DFT results

Task: estimate the r2SCAN+rVV10 result for the band of the rock of CH3 bonded to Si (the 2nd highest in wavenumber of 3 such; one mode per cell) at the reacting site after the step N-H* + SiMe3Cl → N-SiMe2Cl* + CH4 on (0001) face of beta-Si3N4 carrying 6.0 NH2 sites and 6.0 NH sites per nm² (supercell cross-section 1.5 nm²) (remark: not checked against measurements; the product may have lower forms).
Answer: IR intensity per cell with the field normal to the surface 2.2 km/mol

Q: What does transition-state theory with Eckart tunneling on r2SCAN-D4//ωB97X-D3(BJ) give for the gas-phase reaction AlH2(C2H5) + H2 → AlH3 + C2H6 (remark: the same calculation in ωB97M-V missed its lab check on rates)?
A: The log₁₀[k∞(100 °C)/(cm³ molec⁻¹ s⁻¹)] is -23.2, the log₁₀[k∞(200 °C)/(cm³ molec⁻¹ s⁻¹)] is -21.0, the log₁₀[k∞(300 °C)/(cm³ molec⁻¹ s⁻¹)] is -19.5 and the log₁₀[k∞(400 °C)/(cm³ molec⁻¹ s⁻¹)] is -18.4.

Q: What does r2SCAN+rVV10 give for a substrate-free ZrO2 film 6 cation layers thick, cut parallel to the (-111) plane of the monoclinic P21/c crystal (clean surfaces, 1 Zn substituting for Zr and 1 O vacancy per 44 Å² cell, dopants in the subsurface (second) cation layer) (remark: not checked against measurements)?
A: The E_sol (wurtzite ZnO consumed, monoclinic ZrO2 released) is 1.625 eV per Zn and the Δ(E_vac,near − E_vac,far) on doping (faces near to and far from the dopants) is -0.02 eV.

Task: estimate the RPBE//rev-vdW-DF2 result for the elementary step RuCl2(CO)3* → RuCl2(CO)2* + CO* on Ru(0001) at an B precoverage of 23.6 nm⁻² (cell cross-section 1.02 nm^2) (remark: the layer has a lower arrangement that the search missed; the barrier may be too high, as the path starts above the reactants' lowest state; the saddle has no imaginary mode on a rigid slab; the search may have missed a lower arrangement of the layer; a lower path, on which other bonds change too, may exist).
Answer: transition-state energy relative to the gas-phase reactant -0.30 eV and change in apparent activation energy relative to the clean surface, both measured from the gas phase 2.20 eV

Task: estimate the r2SCAN on HSE06 geometries result for the (Va_N + Si_B) complex in h-BN [#194] (at the measured lattice, charge +1, spin 1/2, about C2 symmetry, nucleus: B with 2 N at 1.41 to 1.42 Å, with the most spin, mean of 2 alike) (remark: the sign means little, as η is near 1).
Answer: ¹¹B nuclear quadrupole coupling eQV_zz/h 3.36 MHz

Task: estimate the ωB97X-D3(BJ) result for the transition state of the gas-phase protolysis Ga(CH3)2I + HI → Ga(CH3)I2 + CH4 (singlet path).
Answer: length of the forming H–C bond 1.60 Å and Mayer bond order between the bond-forming H and C atoms 0.23

Task: estimate the r2SCAN+rVV10 result for a single P adatom on Mg(0001) (remark: not checked against measurements).
Answer: energy of adsorption from the free atom (negative for stable adsorption) -3.831 eV

Task: estimate the r2SCAN on HSE06 geometries result for the (Va_As + Si_Ga) complex in GaAs (+1 charge state, S = 1/2, symmetry close to Cs) (remark: this charge is never the stable one).
Answer: total net spin on arsenic atoms 0.33 electrons, total net spin on gallium atoms 0.24 electrons and total net spin on silicon atoms 0.43 electrons

Task: estimate the PBEsol ΔSCF on r2SCAN+rVV10 geometries result for a W atom (bonded to 6 F, and to F of the surface) of intact adsorbed WF6 on AlN(0001) with 3/4 ML of F (1 ML = one per top-layer Al atom) (adsorbed at a surface density of 1.00 × 10¹⁴ per cm²) (remark: its lab check passed, but had no case like this; the slab has an unscreened polarization field; the slab's own field lowers the top's lines by roughly 0.55 eV against the substrate's; its calibration, in a metal, may not carry over; a bond of the surface opens; less sure, as electrons probably drifted into a level that the hole pulls down; functionals disagree widely; less sure for a transition metal in a compound).
Answer: W 4f7/2 binding energy (referenced to the vacuum level of the adsorbate-free surface, calibrated to one measured line) 44.22 eV

Q: What does rev-vdW-DF2//r2SCAN+rVV10 give for the reaction Ba(HCOO)* + F* + HCOOH(g) → Ba(HCOO)2* + HF(g) at a top Ba atom (originally bonded to 7 F) on BaF2(111) (1.48 nm² cell) (remark: not checked against measurements)?
A: The ΔE of ligand uptake is 0.19 eV.

Q: What does transition-state theory on PBEsol with r2SCAN+rVV10's prefactor give for a single Mg atom adsorbed at a close-packed step of Pt(100) (remark: the same calculation in r2SCAN+rVV10 missed its lab check on barriers)?
A: The k_terrace per path for hopping (T = 25 °C) is 1.2 s⁻¹, the k_terrace per path for hopping (T = 100 °C) is 420 s⁻¹, the k_terrace per path for hopping (T = 250 °C) is 340000 s⁻¹ and the k_terrace per path for hopping (T = 400 °C) is 1.4e+07 s⁻¹.

Q: What does RPBE//r2SCAN+rVV10 give for the reaction HCl(g) → Cl(surface) + 1/2 H2(g) on Pd(111) + 5.1 Cl/nm² (adsorbed on the bare surface) (0.79 nm^2 surface supercell) (remark: r2SCAN+rVV10 missed its lab check; its electronic state is in doubt; r2SCAN+rVV10's magnetism here may be an artefact)?
A: The mean energy change of the reaction on going from zero to this coverage is -0.33 eV.

Task: estimate the r2SCAN on HSE06 geometries result for the point defect Hg_Si in 4H-SiC (4H polytype, charge 0, spin 1, on the hexagonal site of Si, about Cs symmetry, nucleus: Si with 4 C at 1.86 to 1.89 Å, 3.8 Å from the atom with the most spin, mean of 2 alike) (remark: rough, as it's sensitive to the k-mesh; the isotropic part lacks core polarization).
Answer: Fermi-contact hyperfine coupling a for silicon-29 10.7 MHz and axial component b of the ²⁹Si hyperfine tensor (A∥ = a + 2b) -0.68 MHz

Q: What does r2SCAN ΔSCF on r2SCAN+rVV10 geometries give for a C atom (bonded to H and 2 C) of intact adsorbed hexafluoroacetylacetone (enol) on fluorinated hexagonal (wurtzite) ZnO(10-10) with a surface F density of 11.9 nm⁻² (adsorbed at a surface density of 0.75 × 10¹⁴ per cm²) (remark: not checked against measurements; the surface is metastable, as it has a lower form; at best metastable, as a reacted form is lower; a bond of the surface opens)?
A: The initial-state part of the C 1s shift (relative to C bonded to H and 2 C in gaseous Hhfac) is 1.17 eV.

Task: estimate the HSE06 hybrid DFT result for the point defect Mn_Hf in zircon-type HfSiO4 (net spin moment: 5 μB for charge +2, 4 μB for charge +1) (remark: the spin is unsure; one vibration describes it poorly; such barriers missed their lab check, and real ones can be far lower).
Answer: classical barrier for hole capture at charge state +1 (configuration-coordinate diagram) 0.29 eV

Q: What does PBEsol ΔSCF on r2SCAN+rVV10 geometries give for an O atom (bonded to Ru) of intact adsorbed RuO4 on clean m-HfO2(001) (adsorbed at a surface density of 0.95 × 10¹⁴ per cm²) (remark: not checked against measurements; the surface is metastable, as it has a lower form; a bond of the surface opens; less sure, as electrons probably drifted into a level that the hole pulls down)?
A: The O 1s BE shift (reference: O attached to Ru in RuO4 vapor) is -1.61 eV.

Task: estimate the RPBE//rev-vdW-DF2 result for the reaction Si2Cl6* → 2 SiCl3* on Si-terminated NbSi2(10-12) precovered with 3.3 N(CH3)2 per nm² (1.53 nm² cell) (remark: the surface itself rearranges; the layer rearranges into a higher form than its reference, and a lower one may exist; the search may have missed a lower arrangement of the layer; a lower path, on which other bonds change too, may exist; only an estimate, as no saddle converged).
Answer: transition-state energy relative to the gas-phase reactant 4.35 eV

Q: What does r2SCAN-D4/SMD//B3LYP-D4 give for the aqueous cleavage of the Si-C bond of SiF3-C≡CH (a cluster model of a low-k film, as made or after a plasma) by acid hydrolysis with H3O⁺ (3 added explicit waters, c(etchant) = 1 mol/L, along the associative path) (remark: this method missed its lab check; probably too high, as the hydronium must stay beside the bond)?
A: The G(reactant complex) − G(separated reactants) at 25 °C is 32.4 kJ mol⁻¹, the Gibbs free energy of the first transition state (Si-O bond formation and 2 H transfers) relative to the separated reactants at 25 °C is 78.9 kJ mol⁻¹, the Gibbs free energy change for forming the intermediate adduct from the separated reactants at 25 °C is 47.1 kJ mol⁻¹, the ΔG_TS2 relative to the free reactants (Si-C breaking with H transfer, T = 25 °C) is 104.6 kJ mol⁻¹ and the relative Gibbs energy of the post-reaction complex (25 °C, separated reactants as zero) is -26.8 kJ mol⁻¹.

Task: estimate the HSE06 hybrid DFT result for the (H_i + Sn_Ga) complex in GaN (charge +1, spin 1/2, about Cs symmetry, nucleus: N with 3 Ga at 1.95 to 1.97 Å and 1 Sn at 2.08 Å, 2.08 Å from the atom with the most spin) (remark: this charge is never the stable one).
Answer: ¹⁴N principal hyperfine coupling constant (smallest in magnitude) 29.3 MHz, ¹⁴N A-tensor eigenvalue of intermediate magnitude 29.5 MHz, largest-magnitude principal component of the nitrogen-14 hyperfine interaction 48.6 MHz and core polarisation term of the ¹⁴N isotropic HFCC -5.96 MHz

Task: estimate the ωB97M-V/C-PCM//B3LYP-D4 result for the aqueous process yielding SiF(NHSiH3)2(OC(O)(CH3)) + SiH3(NH2) from CH3COOH + SiF(NHSiH3)3 (1 M undissociated species in pure water, implicit solvent only) (remark: checked against only a few measurements).
Answer: reaction Gibbs energy ΔrG at 25 °C -14.3 kJ mol⁻¹

Q: What does harmonic transition-state theory on optB88-vdW//rev-vdW-DF2 give for the reaction Al(CH3CH(CH2)CH3)(Cp)* → Al(Cp)* + CH3CH(CH2)CH3* on Al-terminated γ-TiAl(110) (remark: the same calculation in rev-vdW-DF2 missed its lab check on barriers; no saddle, as the path falls straight to the products)?
A: The log10 of the forward rate constant in s⁻¹ at 200 °C is 10.5, the log10 of the forward rate constant in s⁻¹ at 300 °C is 10.8, the log10 of the forward rate constant in s⁻¹ at 400 °C is 11.0 and the log10 kb (s⁻¹ per site, unit coverages) at 300 °C is 10.2.

Task: estimate the RPBE-D3(0) on r2SCAN+rVV10 geometries result for one S atom on free-standing monolayer h-BN with a four-atom hole (one N and its three neighbours) whose 6 rim atoms are replaced by O (remark: barely checked against measurements).
Answer: E_ads at the preferred site (vs. isolated atom, > 0 if bound) 0.20 eV and ΔE vs a pristine-sheet adatom (deepest site) 0.53 eV

Task: estimate the r2SCAN-D4//ωB97X-D3(BJ) result for gaseous Pt(CH3CH(CH3)O)F5 (remark: the singlet is spin-contaminated, so the true gap may be twice this; a species has a lower, rearranged form; strong spin-orbit coupling is left out).
Answer: ES − ET 5.5 kJ mol⁻¹

Task: estimate the harmonic transition-state theory on optB88-vdW//rev-vdW-DF2 result for the splitting of surface-bound SiH4 into adsorbed SiH3 and one hydrogen adatom on the silicon-terminated (112) face of tetragonal MoSi2 precovered with 6.5 bromine atoms per square nanometer (cell cross-section 1.24 nm^2) (remark: the same calculation in rev-vdW-DF2 missed its lab check on clean surfaces' barriers; the surface itself rearranges; the layer rearranges into a higher form than its reference, and a lower one may exist; the layer has a lower arrangement that the search missed).
Answer: log10 kb (s⁻¹ per site, unit coverages) at 300 °C 6.8